According to B2GP-PLYP-D3(BJ)//ωB97X-D3(BJ), the gas-phase ion-pair formation e⁻ + AlCl(SMe) → Al(SMe)⁺ + Cl⁻ + e⁻ (remark: not checked against measurements) has a thermochemical threshold energy at 0 K of 7.96 eV.
According to r2SCAN-D4//ωB97X-D3(BJ), dissociative electron attachment to gas-phase WCl₄Br yielding Cl⁻ and WCl₃Br (remark: not checked against measurements) has a thermochemical threshold energy at 0 K of -0.67 eV.
According to PBE0-D3(BJ)//ωB97X-D3(BJ), the gas-phase dissociative ionization e⁻ + FeBr2(CO)2 → FeBr2(CO)⁺ + CO + 2 e⁻ (remark: not checked against measurements) has a thermochemical threshold energy at 0 K of 9.78 eV.
At the CCSD(T)//ωB97X-D3(BJ) level, dissociative electron attachment to gas-phase VCl₃I yielding VCl₂I⁻ + Cl (remark: not checked against measurements; a large triples correction) shows a thermochemical threshold energy at 0 K of 0.26 eV.
At the B2GP-PLYP-D3(BJ)//ωB97X-D3(BJ) level, the gas-phase dissociative ionization e⁻ + Ru(dmbd)(CO)3 → Ru(CO)3⁺ + dmbd + 2 e⁻ (dmbd: 2,3-dimethylbutadiene) (remark: not checked against measurements) shows a thermochemical threshold energy at 0 K of 10.86 eV.
At the ωB97M-V//ωB97X-D3(BJ) level, the gas-phase dissociative ionization e⁻ + MgClI → MgCl⁺ + I + 2 e⁻ (remark: not checked against measurements) shows a thermochemical threshold energy at 0 K of 11.01 eV.
According to CCSD(T)//ωB97X-D3(BJ), the gas-phase dissociative electron attachment e⁻ + LaCl2(NMe2) → LaCl(NMe2) + Cl⁻ (remark: not checked against measurements) has a thermochemical threshold energy at 0 K of 1.78 eV.
According to B2GP-PLYP-D3(BJ)//ωB97X-D3(BJ), the gas-phase dissociative electron attachment e⁻ + Cu(acac)(CNMe) → Cu(acac)⁻ + CNMe (CNMe: methyl isocyanide, acac: acetylacetonato) (remark: not checked against measurements) has a thermochemical threshold energy at 0 K of 1.66 eV.
According to PBE0-D3(BJ)//ωB97X-D3(BJ), the gas-phase dissociative electron attachment e⁻ + SiMe2(OMe)2 → SiMe2(OMe) + OCH3⁻ (remark: not checked against measurements) has a thermochemical threshold energy at 0 K of 3.50 eV.
At the B2GP-PLYP-D3(BJ)//ωB97X-D3(BJ) level, the gas-phase ion-pair formation e⁻ + Pt(CO) → Pt⁻ + CO⁺ + e⁻ (remark: not checked against measurements; includes a large, rough spin-orbit shift) shows a thermochemical threshold energy at 0 K of 15.10 eV.
According to PBE0-D3(BJ)//ωB97X-D3(BJ), the gas-phase dissociative ionization e⁻ + ReO3F → ReO3 + F⁺ + 2 e⁻ (remark: not checked against measurements) has a thermochemical threshold energy at 0 K of 22.81 eV.
According to PBE0-D3(BJ)//ωB97X-D3(BJ), the gas-phase reaction e + CoFCl₂ → CoCl₂ + F⁺ + 2e (remark: not checked against measurements) has a thermochemical threshold energy at 0 K of 20.28 eV.
At the r2SCAN-D4//ωB97X-D3(BJ) level, e + SiH₂(NH₂) → NH₂ + SiH₂+ + 2e (dissociative ionization, gas phase) (remark: not checked against measurements) shows a thermochemical threshold energy at 0 K of 12.51 eV.
At the B2GP-PLYP-D3(BJ)//ωB97X-D3(BJ) level, the electron-induced dipolar dissociation of gaseous AlF₂Cl into F⁻ and AlFCl⁺ (remark: not checked against measurements) shows a thermochemical threshold energy at 0 K of 11.41 eV.
According to CCSD(T)//ωB97X-D3(BJ), the gas-phase dissociative electron attachment e⁻ + Cu(OEt) → Cu⁻ + OEt (remark: not checked against measurements; a structure keeps a stray imaginary mode) has a thermochemical threshold energy at 0 K of 1.50 eV.
According to ωB97M-V//ωB97X-D3(BJ), dissociative electron attachment to gas-phase AsOI₂ yielding O⁻ and AsI₂ (remark: not checked against measurements) has a thermochemical threshold energy at 0 K of 1.88 eV.
According to B2GP-PLYP-D3(BJ)//ωB97X-D3(BJ), the gas-phase dissociative electron attachment e⁻ + Hf(NMe2)2(OH)2 → Hf(NMe2)2(OH)⁻ + OH (remark: not checked against measurements) has a thermochemical threshold energy at 0 K of 5.45 eV.
At the ωB97M-V//ωB97X-D3(BJ) level, the gas-phase dissociative ionization e⁻ + HfCl(OMe)2 → Hf(OMe)2⁺ + Cl + 2 e⁻ (remark: not checked against measurements) shows a thermochemical threshold energy at 0 K of 11.33 eV.
According to CCSD(T)//ωB97X-D3(BJ), the gas-phase dissociative electron attachment e⁻ + TaClBr3 → TaClBr2⁻ + Br (remark: not checked against measurements) has a thermochemical threshold energy at 0 K of 2.15 eV.
According to PBE0-D3(BJ)//ωB97X-D3(BJ), ion-pair production in the gas phase (e + RhF₂(NH₂) → NH₂⁺ + RhF₂⁻ + e) (remark: not checked against measurements; a ground state's spin is unsure) has a thermochemical threshold energy at 0 K of 10.56 eV.
At the CCSD(T)//ωB97X-D3(BJ) level, dissociative electron attachment to gas-phase CF₂I yielding F⁻ and CFI (remark: not checked against measurements) shows a thermochemical threshold energy at 0 K of 0.71 eV.
According to B2GP-PLYP-D3(BJ)//ωB97X-D3(BJ), the gas-phase dissociative electron attachment e⁻ + ZnMe(Me-amd) → ZnMe + Me-amd⁻ (Me-amd: N,N'-dimethylacetamidinato) (remark: not checked against measurements) has a thermochemical threshold energy at 0 K of 2.00 eV.
At the PBE0-D3(BJ)//ωB97X-D3(BJ) level, e + Co(CO)(NO)(PH₃) → NO + Co(CO)(PH₃)+ + 2e (dissociative ionization, gas phase) (remark: not checked against measurements) shows a thermochemical threshold energy at 0 K of 7.94 eV.
At the PBE0-D3(BJ)//ωB97X-D3(BJ) level, the gas-phase dissociative electron attachment e⁻ + BMe2(NSi2H6) → BMe(NSi2H6)⁻ (rearranged) + CH3 (remark: not checked against measurements) shows a thermochemical threshold energy at 0 K of 2.15 eV.
According to B2GP-PLYP-D3(BJ)//ωB97X-D3(BJ), the gas-phase ion-pair process e⁻ + V(NH₂)₂ → V(NH₂)⁺ + NH₂⁻ + e⁻ (remark: not checked against measurements) has a thermochemical threshold energy at 0 K of 9.59 eV.
According to CCSD(T)//ωB97X-D3(BJ), the gas-phase dissociative electron attachment e⁻ + Si(O)MeF → Si(O)Me + F⁻ (remark: not checked against measurements) has a thermochemical threshold energy at 0 K of 3.10 eV.
At the PBE0-D3(BJ)//ωB97X-D3(BJ) level, the gas-phase dissociative electron attachment e⁻ + Me2S → CH3SCH2 + H⁻ (parent molecule: dimethyl sulfide) (remark: not checked against measurements) shows a thermochemical threshold energy at 0 K of 3.22 eV.
According to PBE0-D3(BJ)//ωB97X-D3(BJ), ion-pair production in the gas phase (e + Si(GeH₃)Cl₃ → GeH₃⁺ + SiCl₃⁻ + e) (remark: not checked against measurements) has a thermochemical threshold energy at 0 K of 8.30 eV.
At the CCSD(T)//ωB97X-D3(BJ) level, the gas-phase dissociative ionization e⁻ + RuCpMe → RuCp⁺ + CH3 + 2 e⁻ (remark: not checked against measurements; some of this molecule's thresholds have a large triples correction) shows a thermochemical threshold energy at 0 K of 8.72 eV.
According to PBE0-D3(BJ)//ωB97X-D3(BJ), the gas-phase ion-pair formation e⁻ + GeH(NMe2) → GeH⁺ + NMe2⁻ + e⁻ (remark: not checked against measurements) has a thermochemical threshold energy at 0 K of 10.67 eV.
At the r2SCAN-D4//ωB97X-D3(BJ) level, dissociative electron attachment to gas-phase IrF₂(NH₂) yielding IrF(NH₂)⁻ + F (remark: not checked against measurements) shows a thermochemical threshold energy at 0 K of 2.16 eV.
At the PBE0-D3(BJ)//ωB97X-D3(BJ) level, the gas-phase ion-pair formation e⁻ + PtBr(CO) → Pt(CO)⁺ + Br⁻ + e⁻ (remark: not checked against measurements) shows a thermochemical threshold energy at 0 K of 8.64 eV.